Compound, Symmetry, Case, Method, "Calculated band gap with spin-orbit coupling, negative for an overlap [eV]"
dicalcium germanide, "Fm-3m, #225", "temperature: 900, doping: 20", r²SCAN's bands with HSE06's correction to the gap (with spin-orbit coupling), 1.01
TaRhSn, "F-43m, #216", "temperature: 900, doping: 20", r²SCAN's bands with HSE06's correction to the gap (with spin-orbit coupling), 1.52